{"formula": "ordered GaSe0.5S0.5", "sg": "Cm, monoclinic", "xc": "r2SCAN+D3(BJ)-ATM", "energy relative to the composition-weighted average of GaSe and GaS in their R3m forms [meV per atom]": 4.916}